Simulation summary

At the r²SCAN level, an O atom (bonded to 2 In and 1 Zn; 3.55 Å from the defect) at an O vacancy holding two H (charge 0; as two H on metals; the missing O was bonded to 2 In and 1 Zn; nearest metals In at 2.1 Å, In at 2.5 Å, Zn at 2.5 Å, Zn at 2.6 Å and Zn at 3.7 Å) in InGaZnO4 (amorphous, low density, 4.75 g/cm³) (remark: such values missed their lab check; a learned potential made the glass) shows a ¹⁷O quadrupolar coupling constant C_Q of 5.49 MHz and a η_Q of 0.64.